Computed values

AuCsS (Cmcm, No. 63) by r2SCAN (remark: without LO-TO splitting) → highest Γ-point phonon frequency 326 cm^-1
Ni2PtSc (P4/mmm, No. 123), at 10 GPa by MS-B86bl → net magnetic moment μ 0.17 μ_B/atom
Sn2GeSiO6 (R3, No. 146) by rVV10 (remark: without LO-TO splitting) → highest Γ-point phonon frequency 708 cm^-1
AuKTe2 (P4/mbm, No. 127), on the lattice of KAuSe2 by HSE06 → calculated Eg (direct) 1.486 eV
HfSeH2 (Pmn2_1, No. 31) by r2SCAN → heat of formation -0.86 eV/atom
Ag4PtCu (C2/m, No. 12) by LDA → DOS within ~0.2 eV of EF 0.321 states/eV per atom, shear modulus (VRH average) 43.47 GPa, Young's modulus E in the Hill approximation 120.0 GPa, Poisson's ratio (Hill) 0.380, aggregate compressional wave velocity VP 4.208 km s⁻¹, shear sound speed (polycrystalline) 1.853 km s⁻¹
BiLi2RbBr5Cl (P1, No. 1) by PBEsol → static k value 8.9
Mn3MoGe2C2 (P3m1, No. 156) by SevenNet-l3i5 (machine-learned potential) → bulk modulus B0 168 GPa
gadolinium vanadate (P2/c, No. 13), on the lattice of GdTaO4 by PBEsol → mean distance to the closest neighbouring atom 1.873 Å, mean V-site bond distance (CN = 6) 1.976 Å
ilmenite-type VCuO3 (R-3, No. 148) by WC → calculated Eg (direct) 0.878 eV
Ta3ZrSi4Te4 (I4mm, No. 107), +1.2% biaxial strain in the (001) plane by r²SCAN+D3(BJ) (remark: without LO-TO splitting) → highest Γ-point phonon frequency 412 cm^-1
BiAlZnTe (R3m, No. 160) by PET-OMat-S (machine-learned potential) → second-order elastic constant C44 21.96 GPa, Poisson's ratio (Hill) 0.251, aggregate compressional wave velocity VP 3.582 km s⁻¹, shear sound speed (polycrystalline) 2.066 km s⁻¹, Debye temperature derived from elastic moduli 215.7 K